First-principles data

a mean-field microkinetic model on RPBE//rev-vdW-DF2 (worse than guessing on published processes) gives Mo thermal ALD on Mo(321) with MoF6 as the precursor and N2H4 as the co-reactant (doses: 10 Pa for 2 s then 100 Pa for 10 s, with 5 s purges) (remark: this model missed its lab check; every site acts as a step edge in the model; saturation is unsure, as dense layers rebuild the surface; no growth of Mo, with solid MoF3 favoured; that may be false, as this functional puts deposition too far uphill) a net Mo gain per ALD cycle at a substrate temperature of 100 °C of 0.00 atoms/nm² and a net Mo gain per ALD cycle at a substrate temperature of 200 °C of 0.00 atoms/nm².